| compound | symmetry | theory | nearest neighbours (Fe–Pt) [Å] | nearest neighbours (Fe–Pd) [Å] |
|---|---|---|---|---|
| Pt5PdFe6 | Immm | DFT-r2SCAN | 2.67 | 2.68 |